Compound & Space group & System & Functional & Remark & Result \\
\hline
cubic In2O3 & - & Zn_In-Va_In complex, charge -1, spin 1/2, on the In site with 6 O at a mean 2.18 Å and the In site with 6 O at a mean 2.19 Å, about C1 symmetry, nucleus: In with 6 O at 2.14 to 2.35 Å, 3.21 Å from the atom with the most spin & r2SCAN on HSE06 geometries & - & quadrupole coupling eQVzz/h of ¹¹⁵In 166 MHz; net spin on the atom (in its Voronoi cell) -0.002 electrons \\
gas-phase ion-pair formation e⁻ + Ru(allyl)Br(CO)2 → RuBr(CO)2⁻ + allyl⁺ + e⁻ & - & - & ωB97M-V//ωB97X-D3(BJ) & not checked against measurements & thermochemical threshold energy at 0 K 7.77 eV \\
amorphous InGaZnO4 of low density (4.75 g/cm³) & - & O atom (neighbours Ga at 1.85 Å (which has 4 O), Zn at 1.99 Å (4 O), In at 2.07 Å (5 O)), defect-free, quenched sample 4, 1 eV broadening, energy scale calibrated to ZnO's measured peak & r2SCAN with half a core hole & not checked against measurements; a learned potential made the glass & peak cross-section of the O K-edge absorption (1st of 3 peaks) 0.90 Mb; peak cross-section of the O K-edge absorption (2nd of 3 peaks) 0.80 Mb; peak cross-section of the O K-edge absorption (3rd of 3 peaks) 0.96 Mb \\
gas-phase transition state en route from MoO2Br2 and NH3 to the addition product Mo(NH2O)(OH)Br2 & - & triplet path, step 1 of 2 & ωB97X-D3(BJ) & - & net spin population on the first reactant's atoms 1.68 \\
TiN(111) with a monolayer of O occupying the next N sites and an H:O ratio of 1:3 in that layer, versus amorphous SiO2 with 4.1 OH per nm² & - & initial uptake of tricarbonyl(trimethylenemethane)ruthenium after the inhibitor trimethoxy(propyl)silane (100 Pa; a full layer wherever it stays), precursor at 10 Pa & transition-state theory on rev-vdW-DF2//r2SCAN+rVV10 (no better than guessing on published processes) & this method missed its lab check on sticking probabilities; first steps on ideal surfaces, not a film's selectivity; one patch of a glass that a learned potential made; the reference surface relaxed to a lower form; the slab has a lower form; this approach missed its lab check on selectivity & log10 of the uptake rate on oxidised TiN over that on SiO2 (150 °C) -7.4 \\
adsorbed atomic Au on Al/Au-terminated AuAl(10-1) (P21/m phase) & - & ideal cut, lowest-energy termination, cell with β = 92° & RPBE & the same calculation in r2SCAN missed its lab check on pure metals' adatoms; may depend on the cell's size; this ideal face wouldn't be stable in equilibrium & migration barrier (along [010]) 0.37 eV; migration barrier counted from the lowest metastable state on its path (along [010]) 0.13 eV \\
clean Ir(111) & - & Cl atom (in BCl2; bonded to B, and to Ir of the surface) of the adsorbed product of the step BCl3 → BCl2* + Cl*, coverage 0.98 per nm² & PBEsol ΔSCF on r2SCAN+rVV10 geometries & not checked against measurements; the product may have lower forms & core-level Cl 2p3/2 binding-energy shift (relative to Cl bonded to B in gaseous BCl3, after adding the adsorbate-free surface's work function) -2.53 eV \\
a-Al2O3 with 7.2 OH groups per nm² after chemisorption of Ru(PhEt)(Et-chd) at a surface O-H site to form O-Ru(PhEt)(Et-chd·H)* & - & H2 adsorbed, 1.11 nm² cell & ωB97M-V//r2SCAN+rVV10 & not checked against measurements; one patch of a glass that a learned potential made; the slab has a lower form & molecular adsorption energy (negative if bound) -0.13 eV \\
α-quartz SiO2 & P3221, trigonal & Al_Si-C_Si complex, charge +1, spin 1, about C1 symmetry, nucleus: Al with 4 O at 1.68 to 1.81 Å, part of the defect, 3.56 Å from the atom with the most spin & DD-PBE0 on HSE06 geometries & the isotropic part lacks core polarization & isotropic ²⁷Al hyperfine coupling a -13.2 MHz; axial ²⁷Al hyperfine coupling b (A∥ = a + 2b) -0.44 MHz \\
clean TiN(100) & - & reaction Mo(PhEt)2 → Mo(PhEt)* + PhEt* (Mo(PhEt)2 = bis(ethylbenzene)molybdenum) at a full inhibitor layer of pyridine (bound by pyridine → C5H4N* + ½ H2; 4.5 per nm²), less one molecule per cell,, 1.78 nm² cell & r2SCAN+rVV10 & not checked against measurements; from a constrained structure, not a true saddle & activation barrier (from the adsorbed state) 5.28 eV \\
Cd-doped wurtzite ZnO with Cd on 25% of cation sites & - & (0001) film at +3% biaxial strain, one quasi-random Zn36Cd12O48 cell, single domain & r2SCAN & the same calculation in r2SCAN+rVV10 missed its lab check & piezoelectric constant d33,f of a clamped film (along its normal) 15.03 pm/V \\
H-covered Si0.5Ge0.5(100)-(2×1) in which both atoms of every dimer carry one H each & - & reaction Si-H* + Hf(NMe2)4 → Si-Hf(NMe2)3* + HNMe2 (Hf(NMe2)4 = tetrakis(dimethylamido)hafnium), 1.22 nm² cell & ωB97M-V//r2SCAN+rVV10 & not checked against measurements; one random arrangement of the alloy & reaction energy (from the separated reactants to the adsorbed products) -0.81 eV; reaction energy (from the separated reactants to the separated products) -0.24 eV; desorption energy of the gaseous product 0.57 eV \\